First-principles data

| compound | symmetry | functional | result |
|---|---|---|---|
| SnGeS2 | Pmc21, #26 | r2SCAN, without spin-orbit coupling, averaged at 300 K, over all directions | direction-averaged hole mass 0.46 m_0 |
| Cd4TeSe2S | I-42m, #121 | r2SCAN+rVV10 | net magnetization 0.00 Bohr magnetons per atom |